{"formula": "cubic MgScAu2", "sg": "Fm-3m", "xc": "SevenNet-l3i5 (machine-learned potential)", "energy of formation [eV per atom]": -0.76}
{"formula": "monoclinic ordered PbS0.25Te0.75", "sg": "C2/m", "xc": "r²SCAN", "energy of formation [eV per atom]": -0.53}